At the r²SCAN+rVV10 level, Fe2Co intermetallic [P-3m1] (+3% (0001) biaxial strain) shows a net spin moment of 2.5 μB per atom.